First-principles data

Crystal & System & Theory & Remark & Photon energy at which the O K-edge absorption cross section first reaches 0.25 Mb [eV] & Centroid energy of the O K-edge absorption spectrum between 528 and 548 eV [eV] & Oxygen K-edge absorption peak energy (1st of 4 peaks) [eV] & Energy position of oxygen K-edge XANES peak 2 of 4 [eV] & O K-edge absorption peak energy (3rd of 4 peaks) [eV] & O K-edge NEXAFS peak position (4th of 4) [eV] \\
\hline
amorphous InGaZnO$_{4}$ quenched at 3 K/ps & O atom (neighbours Ga at 1.85 Å (which has 4 O), In at 2.09 Å (6 O), In at 2.20 Å (6 O)), non-defective cell, melt-quench realization 4, spectrum broadened by 1 eV, photon energies calibrated using the experimental ZnO peak & r2SCAN with a full core hole & such values missed their lab check; a learned potential made the glass & 531.55 & 538.65 & 533.1 & 536.6 & 543.5 & 545.9 \\